We ran HSE06+D3 on BCl3 (#176) (at 8 GPa) and found that its elastic stiffness coefficient c33 is 66.21 GPa, its elastic stiffness coefficient c44 is 11.92 GPa and its polycrystalline Poisson's ratio ν (Hill average) is 0.303.

When Na2H16SO12 (#2) is calculated with rVV10, the computed E_gap is 4.90 eV.

We ran SevenNet-0 (machine-learned potential) on Pd6TaMg (#123) and found that its bulk modulus is 144 GPa.

We ran rVV10 on C4H4I2 (#2) (remark: doubtful) and found that its directionally averaged hole effective mass (harmonic mean) is 2.420 m₀.

When ReMoTiS6 (#8) is calculated with BEEF-vdW, the density of states N(E) averaged over approximately E_F ± 0.2 eV is 0.195 states/eV per atom.

When Ni5In2 (Cccm) (-1.5% biaxial strain in the (001) plane) is calculated with r2SCAN, the computed E_gap is 0.00 eV.

When Hf4TiSe8Te2 (P3m1) is calculated with rev-vdW-DF2, the volume per atom is 25.2 Å3/atom.

When GaAl3SbPAs2 (Imm2) (Imm2 order with 100% unlike pairs) is calculated with r2SCAN, the computed E_gap is 0.90 eV.

We ran LDA on SnV2TiS8 (#10) (remark: doubtful: it includes the strain energy of another functional's geometry) and found that its formation energy from the elements is -0.99 eV atom⁻¹.

When Al8Ga4PtCoY2 (#139) is calculated with SevenNet-l3i5 (machine-learned potential), the volume per atom is 18.1 Å3/atom.

When Ga6Ba5 (#187) is calculated with TPSS (remark: doubtful: it includes the strain energy of another functional's geometry), the formation energy from the elements is -0.44 eV atom⁻¹.

We ran MVS on CuCo (#164) and found that its magnetic moment per atom is 0.90 μ_B/atom.

We ran LDA on NiZr2HfSi4 (#6) and found that its computed E_gap is 0.00 eV.

We ran PBEsol+SOC on LaSb2O4Cl (#123) and found that its directionally averaged hole effective mass (harmonic mean) is 0.745 m₀.

We ran evGW0@r2SCAN on Zn2Si2As3P (C2) and found that its computed E_gap is 1.74 eV.

When CaZnBiSb (I4/mmm) is calculated with PBEsol, the density of states N(E) averaged over approximately E_F ± 0.2 eV is 0.212 states/eV per atom, the G_VRH is 20.15 GPa, the Young's modulus (Voigt–Reuss–Hill average) is 52.31 GPa, the elastic stiffness coefficient c11 is 81.92 GPa, the elastic stiffness coefficient c12 is 49.06 GPa and the elastic stiffness coefficient c13 is 28.12 GPa.

We ran SevenNet-0+D3(BJ) (machine-learned potential) on C9H14F6N2O4 (#4) and found that its formation energy from the elements is -0.80 eV atom⁻¹.

We ran r2SCAN+D3(BJ) on C4H8N3O4As (#1) (at 1 GPa) and found that its lattice constant a is 4.550 Å, its lattice constant c is 6.603 Å, its crystallographic density D_x is 2.171 g/cm^3, its average distance from each atom to its closest neighbor is 1.172 Å, its d_min(As–first shell) is 1.493 Å and its longest As–neighbour distance in the first coordination sphere is 1.729 Å.

When Ga2Au (#225) is calculated with PET-OMAD-S (machine-learned potential), the bulk modulus is 84 GPa.

We ran r2SCAN on MgVF6 (R-3) and found that its density of states N(E) averaged over approximately E_F ± 0.2 eV is 0.671 states/eV per atom, its spin polarization near the Fermi level is 100 % and its max. atomic spin moment m_s is 0.997 μB.

When Y2Co4Si3P (P4mm) is calculated with PET-OMat-S (machine-learned potential), the formation energy from the elements is -0.90 eV atom⁻¹.

We ran rev-vdW-DF2 on PbZnGe4N2 (#187) (remark: doubtful: it includes the strain energy of another functional's geometry) and found that its formation energy from the elements is 0.32 eV atom⁻¹.

When Al3Cu3Ag (#107) is calculated with MS1 (remark: doubtful: it includes the strain energy of another functional's geometry), the formation energy from the elements is -0.18 eV atom⁻¹.

We ran LDA on Cu5V (#65) (at the lattice parameters of VIr5) and found that its magnetic moment per atom is 0.42 μ_B/atom.